Calculations on Li4ZnFeO6 [C2] with r2SCAN+U yield an energy above the convex hull of 50 meV atom⁻¹ and a D_calc of 3.98 g/cm³.